First-principles data

an O vacancy in amorphous In-Ga-Zn oxide (In:Ga:Zn = 1:3:2), 168-atom sample no. 7 / r2SCAN + transition-state theory (remark: a learned potential made the glass; not checked against measurements) / log10 of the defect's diffusivity in cm²/s (charge +2, at 100 °C) -18.1 / log10 of the defect's diffusivity in cm²/s (charge +2, at 200 °C) -14.6 / log10 of the defect's diffusivity in cm²/s (charge +2, at 300 °C) -12.3 / log10 of the defect's diffusivity in cm²/s (charge +2, at 400 °C) -10.7